| Crystal | Symmetry | Case | Functional | Remark | Result |
|---|---|---|---|---|---|
| PbZnSSe | No. 156 | keeping the PbCdSSe lattice | GGA-PBE | - | theoretical minimum direct band gap 0.322 eV |
| Na₂TiWO₆ | No. 123 | - | DFT-LDA | doubtful: it includes the strain energy of another functional's geometry | E_form -2.7 eV per atom |
| TiNiSi₂ | No. 31 | - | PET-OMat-S (machine-learned potential) | - | volume 13 Å³ per atom |
| SbGaN₂ | No. 115 | - | SCAN | - | D(E) averaged from about 0.2 eV below to about 0.2 eV above EF 0.321 states/eV per atom; average Fermi velocity 4.122 10⁵ m/s |
| ZrGa₈ | No. 139 | - | GGA-PBE | - | volume 18 Å³ per atom |
| chalcopyrite AgAlSe₂ | - | - | GGA-PBE | - | lowest ω_opt(Γ) (< 0 if imaginary) 29.05 cm⁻¹ |
| rutile-type ZrO₂ | No. 136 | - | GGA-PBEsol | doubtful: it includes the strain energy of another functional's geometry | ΔE relative to P21/c 85.59 meV/atom |
| AgCu₂Sn | No. 31 | biaxially strained by +1% in the (001) plane, cell otherwise fixed | GGA-PBEsol | - | D(E) averaged from about 0.2 eV below to about 0.2 eV above EF 0.290 states/eV per atom; mean in-plane stress σ∥ (positive = tensile) 2.438 GPa |